First-principles data

Within r2SCAN meta-GGA, HfMnRu2 (space group P4/mmm) (on the lattice of NbMnRu2) is found to have an average nearest-neighbor distance of 2.674 Å and an avg. NN distance at the Hf site (14 neighbors) of 2.851 Å.

TlKHgTe (space group F-43m) was studied in PET-OMat-S (machine-learned potential), where its bulk modulus equals 17 GPa.

calcium iodide (space group P-62m) was studied in DFT (PBEsol), where its calculated bandgap energy equals 2.64 eV. Measurements on CaI2 (P-3m1) find a band gap of 6.0 eV.

Within rVV10, Hf4Se7S (space group Cm) is found to have an E_form of -1.32 eV/atom.

TiRu3 (space group P63/mmc) was studied in r2SCAN meta-GGA (remark: doubtful), where its bulk resistivity at room temperature equals 63.2 μΩ-cm.

HfTiC2 (space group Pmmn) was studied in PET-OMAD-S (machine-learned potential), where its Hill shear modulus equals 164.6 GPa, its aggregate Young's modulus Y (VRH) equals 402.9 GPa, its Poisson's ratio νH in the Hill approximation equals 0.224, its aggregate compressional wave velocity VP equals 7.037 km s⁻¹, its polycrystalline shear wave velocity equals 4.196 km s⁻¹ and its Debye temperature (elastic) equals 619.5 K.

Within PET-MAD-S 1.6+D3(BJ) (machine-learned potential), CsPbSb (space group P6_3mc) is found to have an E_form of -0.48 eV/atom.

Ta4ZrNbW2Co4 (space group Amm2) (biaxial ε∥ = -0.75%, (001) plane) was studied in DFT (PBEsol), where its lowest optical phonon frequency at Γ (imaginary shown as negative) equals 89.60 cm-1.

ZrTiTe4 (space group P2/m) (ε_[001] = -2%, uniaxial) was studied in HSE06+D3(BJ) (remark: doubtful), where its density of states N(E) averaged over approximately EF ± 0.2 eV equals 0.243 states/eV per atom.

Ba4PdPt3Te4 (space group C2) was studied in HISS (remark: doubtful), where its calculated bandgap energy equals 0.64 eV.

Within DFT (PBEsol), Ba4Zr3PbO12 (space group Im-3m) (ε_[111] = -0.8%, uniaxial) is found to have a calculated smallest valence-to-conduction band gap at the same k-point of 2.470 eV.

Fr2RbH3 (space group I4/mmm) (biaxial ε∥ = -1%, (100) plane) was studied in SG4, where its lowest optical phonon frequency at Γ (imaginary shown as negative) equals 24.11 cm-1.